{"compound": "Hf2RhIrAs2", "space_group": "Pm", "system": "Rh vacancy, site 1a at 0.19 0 0.56", "method": "r2SCAN with HSE06 band edges", "(1+/0) level relative to the valence band maximum [eV]": 0.56, "(1+/0) level's depth below the conduction band minimum [eV]": 0.00}
{"compound": "Ag2ZrSe2O6F2", "space_group": "#64", "system": "F vacancy defect, 8f site at (0, 0.15, 0.39), in equilibrium with the host's decomposition products", "method": "r2SCAN with HSE06 band edges", "defect formation enthalpy with the Fermi energy at midgap [eV]": 1.33}
{"compound": "reidite (ZrSiO4)", "space_group": "I41/a", "system": "N on O's site", "method": "r2SCAN with HSE06 band edges", "(3+/2+) level relative to the valence band maximum [eV]": 0.96, "(3+/2+) level's depth below the conduction band minimum [eV]": 5.02, "(2+/1+) level relative to the valence band maximum [eV]": 1.26, "(2+/1+) level's depth below the conduction band minimum [eV]": 4.72, "(1+/0) level relative to the valence band maximum [eV]": 1.30, "(1+/0) level's depth below the conduction band minimum [eV]": 4.68}
{"compound": "cubic perovskite CsCaF3", "space_group": "Pm-3m", "system": "Ca on Cs's site", "method": "r2SCAN with HSE06 band edges", "(1+/0) level relative to the valence band maximum [eV]": 8.04, "(1+/0) level's depth below the conduction band minimum [eV]": 1.20, "(0/1-) level relative to the valence band maximum [eV]": 8.58, "(0/1-) level's depth below the conduction band minimum [eV]": 0.66}
{"compound": "AgBSe2", "space_group": "#2", "system": "(-111)-oriented surface, terminated by Ag over Se, from the bulk band edges", "method": "HSE06", "electron affinity [eV]": 4.00}
{"compound": "Zn2Sn2AsP3", "space_group": "C2", "system": "As vacancy, in the growth that favours it most", "method": "r2SCAN with HSE06 band edges", "defect formation enthalpy with the Fermi energy at midgap [eV]": 1.27}
{"compound": "Ir3Cr", "space_group": "#221", "system": "(110)-oriented surface, terminated by CrIr over 2 Ir", "method": "r²SCAN", "work function Φ [eV]": 4.39}
{"compound": "Bi2TmO4Br", "space_group": "#123", "system": "(102)-oriented surface, terminated by O over O and Bi, from the bulk band edges", "method": "r²SCAN", "remark": "4f levels left out", "IP [eV]": 5.94}
{"compound": "monoclinic ZrO2", "space_group": "P21/c", "system": "Ga on Zr's site next to a vacancy of O", "method": "r²SCAN", "lowest total energy found for defects 3.61 Å apart minus that of the nearest pair in the +1 charge state [eV]": 0.93, "lowest total energy found for defects 3.75 Å apart minus that of the nearest pair in the +1 charge state [eV]": 0.95, "lowest total energy found for defects 3.96 Å apart minus that of the nearest pair in the +1 charge state [eV]": 0.82, "lowest total energy found for defects 4.31 Å apart minus that of the nearest pair in the +1 charge state [eV]": 0.79, "lowest total energy found for defects 4.57 Å apart minus that of the nearest pair in the +1 charge state [eV]": 0.88, "lowest total energy found for defects 4.81 Å apart minus that of the nearest pair in the +1 charge state [eV]": 0.87}
{"compound": "C16H12MnN2O4", "space_group": "#2", "system": "(010)-oriented surface, terminated by half a plane of H over half a plane of H and C, from the bulk band edges", "method": "HSE06", "electron affinity [eV]": 2.47}
{"compound": "Ag3N5O6", "space_group": "#36", "system": "(100)-oriented surface, terminated by AgN3 over O, from the bulk band edges", "method": "r²SCAN", "IP [eV]": 5.83}
{"compound": "Pb0.933Cu0.067S", "space_group": "#225", "system": "random mixed crystal", "method": "r2SCAN+rVV10", "remark": "The cell didn't keep the structure that is given, since its atoms moved up to 1.3 Å from their sites, so its values are those of a distorted form", "mean bond length dav(Pb–S) [Å]": 2.96, "mean bond length dav(Cu–S) [Å]": 3.10}
{"compound": "RhInGa (Ga fraction 0.5)", "space_group": "#221", "system": "random mixed crystal", "method": "r²SCAN", "remark": "The cell didn't keep the structure that is given, since it was strained by 4%, so its values are those of a distorted form", "mixing enthalpy [meV atom⁻¹]": 39.7, "interaction parameter of mixing Ω_mix [eV per shared site]": 0.318, "mass per unit volume [g/cm^3]": 10.77, "V/V_Vegard − 1 [%]": 1.0}
{"compound": "Cr3Nb3N", "space_group": "#227", "system": "(100)-oriented surface, terminated by half a plane of Cr2N2 over 2 Cr", "method": "r²SCAN", "direction-averaged surface stress (tensile positive) [N/m]": 0.2}
{"compound": "MgB12C2", "space_group": "Imma", "system": "N on C's site, in the growth that favours it most", "method": "r2SCAN with HSE06 band edges", "defect formation enthalpy with the Fermi energy at midgap [eV]": 2.00}
{"compound": "SrZnAs0.733Sb0.267F", "space_group": "#129", "system": "random mixed crystal", "method": "r²SCAN", "avg. NN spacing (Zn–As) [Å]": 2.57, "avg. NN spacing (Zn–Sb) [Å]": 2.71}
{"compound": "Sn0.619Ti0.381O2", "space_group": "#136", "system": "random mixed crystal", "method": "r²SCAN", "avg. NN spacing (Sn–O) [Å]": 2.06, "avg. NN spacing (Ti–O) [Å]": 1.98}
{"compound": "BiSrO2Br", "space_group": "#63", "system": "O vacancy defect, at the chemical potential limit most favorable to the defect", "method": "r2SCAN with HSE06 band edges", "remark": "further charges may be stable", "charge-state +2 formation energy (EF at the VB maximum) [eV]": -2.53, "charge-state +1 formation energy (EF at the VB maximum) [eV]": -0.47, "charge-state 0 formation energy (EF at the VB maximum) [eV]": 1.59, "charge-state -1 formation energy (EF at the VB maximum) [eV]": 5.50, "charge-state -2 formation energy (EF at the VB maximum) [eV]": 9.79}
{"compound": "Al2ZnS4", "space_group": "#227", "system": "Al vacancy defect, at the chemical potential limit most favorable to the defect", "method": "r2SCAN with HSE06 band edges", "remark": "further charges may be stable", "charge-state -3 formation energy (EF at the VB maximum) [eV]": 8.10}
{"compound": "InScCu2O4", "space_group": "#164", "system": "Ho-on-In substitution, at the chemical potential limit most favorable to the defect", "method": "r2SCAN with HSE06 band edges", "defect formation enthalpy with the Fermi energy at midgap [eV]": 0.47}
{"compound": "monoclinic HfO2", "space_group": "#14", "system": "defect pair of a Ti-on-Hf substitution and a C-on-O substitution", "method": "HSE06", "remark": "some electrons of C_O–Ti_Hf(-3) may be the host's own", "pair binding energy (Fermi level at the conduction band minimum, positive means attraction) [eV]": -0.95}
{"compound": "Cs3Tb2DyS6", "space_group": "C2/m", "system": "V on Dy's site", "method": "DD-RSH-CAM", "remark": "4f levels left out", "(1+/0) level relative to the valence band maximum [eV]": 0.22, "(1+/0) level's depth below the conduction band minimum [eV]": 3.47, "(0/1-) level relative to the valence band maximum [eV]": 2.41, "(0/1-) level's depth below the conduction band minimum [eV]": 1.28}
{"compound": "K2PbS2O8", "space_group": "#166", "system": "vanadium-on-Pb substitution", "method": "r2SCAN with HSE06 band edges", "remark": "further charges may be stable", "unpaired electron count at charge +3": 0.00, "unpaired electron count at charge +2": 1, "unpaired electron count at charge +1": 2, "unpaired electron count at charge 0": 3}
{"compound": "ZrCuSiAs-type LaZnAsO", "space_group": "P4/nmm", "system": "(102) surface, ending in ZnO over As", "method": "r²SCAN", "position of filled surface states above the valence band edge [eV]": 0.19, "direction-averaged surface stress (tensile positive) [N/m]": 1.3}
{"compound": "Cu1.5Ag1.5AsS4", "space_group": "#31", "system": "random mixed crystal", "method": "r²SCAN", "heat of formation [eV per atom]": -0.20}
{"compound": "SrSiO3", "space_group": "#19", "system": "(001)-oriented surface, terminated by O over Sr, from the bulk band edges", "method": "r²SCAN", "electron affinity [eV]": 0.61}
{"compound": "SrAl2S4", "space_group": "Fddd", "system": "Mn on Al's site, site 32h at 0.08 0.3 0.25", "method": "r2SCAN with HSE06 band edges", "remark": "further charges may be stable", "(1+/0) level relative to the valence band maximum [eV]": 1.02, "(1+/0) level's depth below the conduction band minimum [eV]": 3.79, "(0/1-) level relative to the valence band maximum [eV]": 1.80, "(0/1-) level's depth below the conduction band minimum [eV]": 3.01}
{"compound": "Bi2BaB4O10", "space_group": "#14", "system": "Sn-on-Bi substitution, atomic position 4e: 0.27, 0.65, 0.63", "method": "r2SCAN with HSE06 band edges", "emission linewidth at 300 K for hole capture by the -1 charge state [eV]": 0.69}
{"compound": "Ir0.75Ni0.25Ge", "space_group": "#62", "system": "random mixed crystal", "method": "r²SCAN", "heat of formation [eV per atom]": -0.34}
{"compound": "SnVNi2", "space_group": "#12", "system": "(10-1)-oriented surface, terminated by VSn over 2 Ni and, on the other side, terminated by 2 Ni over VSn", "method": "r²SCAN", "average surface formation energy [J/m²]": 1.83, "average tensile surface stress (τ11 + τ22)/2 [N/m]": 1.9}
{"compound": "alpha-quartz SiO2", "space_group": "P3221", "system": "S on O's site next to S on O's site", "method": "HSE06", "remark": "at or just beyond a band edge in HSE06", "(0/1-) level relative to the valence band maximum [eV]": 7.94, "(0/1-) level's depth below the conduction band minimum [eV]": -0.15}
{"compound": "rock-salt HfN", "space_group": "#225", "system": "single indium impurity atom", "method": "r²SCAN", "remark": "it replaces Hf", "enthalpy of solution at saturation [eV]": 3.86, "volume change [Å³ per solute atom]": 2.6}